Computed values

[DFT-r2SCAN] tin-doped HfO2, antipolar orthorhombic phase (Pbca), dopant concentration 6.25% of cation sites, epitaxial constraint: polar phase (111), biaxial strain +2%, orientation of lowest energy for this phase, 1 SQS, Hf30Sn2O64 (remark: not checked against measurements): shortest cell edge in the pseudocubic setting = 5.059 angstrom, bpc (apc ≤ bpc ≤ cpc) = 5.102 angstrom, largest pseudocubic lattice parameter = 5.279 angstrom
[DFT-HSE06] periclase (magnesium oxide), fluorine-boron pair (FO–BMg), charge +1, spin 1/2, about Cs symmetry, nucleus: O with 1 B at 1.53 Å and 5 Mg at 2.09 to 2.40 Å, 1.53 Å from the atom with the most spin, mean of 2 alike: p contribution to the site's PAW-sphere spin magnetisation = 0.026 electrons
[harmonic transition-state theory on rev-vdW-DF2] dissociation of adsorbed CH2CCH into adsorbed CHCCH and H on Mo/Si-terminated tetragonal MoSi2(110) (remark: this method missed its lab check on barriers): log10 of the forward rate constant in s⁻¹ at 200 °C = 5.5, log10 of the forward rate constant in s⁻¹ at 300 °C = 6.8, log10 of the forward rate constant in s⁻¹ at 400 °C = 7.7, log10 of the reverse reaction rate per site in s⁻¹ at unit coverages and 300 °C = 7.7
[RPBE//rev-vdW-DF2] atomic I adsorbed on Si-terminated TaSi2(10-12) precovered with 3.9 N(CH3)2 per nm², 1.53 nm² cell (remark: the same calculation in rev-vdW-DF2 missed its lab check on clean surfaces): chemisorption or physisorption energy (negative if bound) = -1.60 eV
[ωB97X-D3(BJ)] gaseous Si(OCH3)3(OCHO): dipole moment = 1.63 D
[DD-r2SCAN] diamond (carbon), carbon interstitial (C_i), spin-polarized, total moment 1 μB at charge state -1 and 0 μB at charge state -2, not the lowest-energy structure but a metastable one at charge state -2 (remark: one charge would lose its carrier to a band; such values missed their lab check): E(q = -1, Req of q = -2) − E(q = -1, Req of q = -1) = 0.06 eV, dimensionless Huang–Rhys coupling constant S for the defect relaxing in charge state -1 from its charge -2 geometry = 0.58, effective phonon energy ħΩ in charge state -1, along the -1/-2 configuration coordinate = 97 meV, E(q = -2, Req of q = -1) − E(q = -2, Req of q = -2) = 0.05 eV, dimensionless Huang–Rhys coupling constant S for the defect relaxing in charge state -2 from its charge -1 geometry = 0.57, effective phonon energy ħΩ in charge state -2, along the -1/-2 configuration coordinate = 96 meV
[DD-PBE0 on HSE06 geometries] diamond cubic silicon in Fd-3m, selenium-germanium pair (SeSi–GeSi), charge +1, spin 1/2, about C3v symmetry, nucleus: Si with 4 Si at 2.35 to 2.36 Å, 7.93 Å from the atom with the most spin, mean of 3 alike (remark: probably depends on the cell's size; the isotropic part lacks core polarization): ²⁹Si isotropic hyperfine coupling constant = -9.50 MHz, anisotropic ²⁹Si hyperfine constant b (A∥ = a + 2b) = -0.53 MHz
[r2SCAN + T-matrix and Boltzmann transport] 4H-SiC in P63mc, K on C's site, 4H polytype, hexagonal (h) C site, charge +1, 2 unpaired electrons, no free-carrier scattering, averaged over directions (remark: this method missed its lab check on dopants that give free carriers; the defect's scattering is probably a little low; leaves out scattering by the defect's spin or reorientation): defect concentration for a 10% reduction in lattice thermal conductivity at 300 K = 2e+18 per cm³, defect concentration for a 50% reduction in lattice thermal conductivity at 300 K = 5.3e+19 per cm³